Calculated properties

- D022 Al3Nb, relaxed using the r2SCAN functional: r2SCAN with spin–orbit coupling G/A (ballistic) across (001) 0.0919 ×10¹⁵ S/m², G/A (ballistic) across (100) 0.0845 ×10¹⁵ S/m², G/A (ballistic) across (110) 0.0824 ×10¹⁵ S/m², G/A (ballistic) across (101) 0.0902 ×10¹⁵ S/m², G/A (ballistic) across (111) 0.0868 ×10¹⁵ S/m²
- orthorhombic Sr3Sn5 (#63), after r2SCAN structural relaxation, unit cell with b < a < c: r²SCAN G/A (ballistic) across (001) 0.256 ×10¹⁵ S/m², G/A (ballistic) across (100) 0.177 ×10¹⁵ S/m², G/A (ballistic) across (010) 0.238 ×10¹⁵ S/m², G/A (ballistic) across (110) 0.236 ×10¹⁵ S/m², G/A (ballistic) across (101) 0.213 ×10¹⁵ S/m², G/A (ballistic) across (011) 0.252 ×10¹⁵ S/m²
- FeB-type YPt, structure optimized with r2SCAN, axes chosen so that a > c > b: r2SCAN with spin–orbit coupling G/A (ballistic) across (111) 0.412 ×10¹⁵ S/m²
- orthorhombic LaPt (#63): LAK (remark: not checked against measurements) G/A (ballistic) across (111) 0.730 ×10¹⁵ S/m², ballistic conductance per area, mean over all planes 0.678 ×10¹⁵ S/m²